{"formula": "trigonal TiHf3C2S2", "sg": "P-3m1, #164", "xc": "OFR2", "remark": "doubtful: the average over energy may be far from the value at the Fermi level itself, and can even change the other way", "density of electronic states g(E) within roughly 0.4 eV on either side of the Fermi level [states/eV per atom]": 0.226}